potassium scandium molybdate (space group P-3m1, No. 164) / r2SCAN / formation energy per atom: -2.58 eV per atom
U2O2Cl5 (space group Cmmm, No. 65) / r2SCAN / formation energy per atom: -2.59 eV per atom [experiment: U2O2Cl5 (phase not stated): formation enthalpy -2197.4 kJ/mol (single crystal, 298 K)]
Mg0.633Zn0.367SiAs2 (space group I-42d), random alloy / r2SCAN / formation energy per atom: -0.36 eV per atom
ordered SrTe0.75S0.25 (space group P2/c, No. 13) / r²SCAN+rVV10 / formation energy per atom: -2.11 eV per atom
KTl2ReBr8 (space group P2/m) / r²SCAN+rVV10 / formation energy per atom: -0.81 eV per atom
Bi2Ge0.5Mn0.5Te4 (space group R-3m, No. 166), random-alloy phase / r²SCAN+rVV10 / formation energy per atom: -0.27 eV per atom
tantalum dioxide (space group P2_1/c, No. 14) / r2SCAN / formation energy per atom: -2.85 eV per atom
GdV0.875Al0.125O3 (space group Pnma, No. 62), random-alloy phase / r²SCAN+U / formation energy per atom: -3.28 eV per atom
Hf2.5Sc2.5Ga3 (space group P6_3/mcm, No. 193), random-alloy phase / r2SCAN (remark: The cell didn't keep the structure that is given, since the atoms of one kind of site moved 0.18 Å together, so its values are those of a distorted form) / formation energy per atom: -0.54 eV per atom
chalcopyrite CuBSe2 (space group I-42d) / r2SCAN / formation energy per atom: -0.19 eV per atom
chromium(III) fluoride (space group R-3c, No. 167) / r²SCAN+U / formation energy per atom: -3.04 eV per atom [experiment: formation enthalpy -1173 kJ/mol (298 K)]
Ni0.5Fe0.5Ta2O6 (space group P42/mnm), random alloy / r²SCAN+U / formation energy per atom: -2.83 eV per atom
BN0.964Sb0.036 (space group P2_1/m, No. 11), random-alloy phase / r²SCAN+rVV10 (remark: The cell didn't keep the structure that is given, since its atoms moved up to 2.7 Å from their sites and it was strained by 63%, so its values are those of a distorted form) / formation energy per atom: -1.27 eV per atom
V0.75Lu0.25B2 (space group P6/mmm, No. 191), random-alloy phase / r2SCAN / formation energy per atom: -0.72 eV per atom
Ni2Fe3SnP6O24 (space group R3, No. 146) / r2SCAN / formation energy per atom: -2.01 eV per atom
AsSeBr (space group P2_1/m, No. 11) / r²SCAN+rVV10 / formation energy per atom: -0.29 eV per atom
ordered InBr0.5Cl0.5 (space group Amm2, No. 38) / r²SCAN+rVV10 / formation energy per atom: -0.86 eV per atom
TaBa2O4 (space group I4/mmm, No. 139) / r2SCAN / formation energy per atom: -3.05 eV per atom
Ni4ZnO8 (space group R-3m, No. 166) / r2SCAN / formation energy per atom: -1.07 eV per atom
PtCa3Ba (space group I4mm, No. 107) / r²SCAN+rVV10 / formation energy per atom: -0.45 eV per atom
ordered ZnGeAs0.5P1.5 (space group C2, No. 5) / r2SCAN / formation energy per atom: -0.27 eV per atom
Ti4CN3 (space group P2/c, No. 13) / r2SCAN / formation energy per atom: -1.73 eV per atom
Cu2CdSi0.375Ge0.625S4 (space group Pmn21), random alloy / r2SCAN / formation energy per atom: -0.56 eV per atom
Sc0.5Dy0.5AlO3 (space group Pnma, No. 62), random-alloy phase / r2SCAN / formation energy per atom: -3.60 eV per atom